Calculated properties

The (11-20) surface of MgHgSeTe (R3m) (8.9 Å film) was studied in DFT-PBE, where its ionisation energy equals 5.50 eV.